DFT results

## CdGaPS [R3m], C on P's site, in the growth that favours it most
r2SCAN with HSE06 band edges results
formation energy with the Fermi level at midgap: 2.10 eV

## Ba4Ir3TaO12 [R-3m], (10-14)-oriented surface, half a plane of Ba2O2 termination above Ir, from the bulk band edges
DFT-r2SCAN results
VBM depth below vacuum: 3.02 eV

## ordered Mg0.75Cd0.25Te [P-43m], point defect Nd_Cd, growth conditions most conducive to defect formation
r2SCAN+rVV10 with HSE06 band edges results
remark: further charges may be stable
formation energy with the Fermi level at midgap: 1.25 eV

## TlNdP2S7 [P21/c], (110) surface, ending in S over TlS
r2SCAN+rVV10 results
remark: 4f levels left out
calculated electronic band gap of the surface: 2.71 eV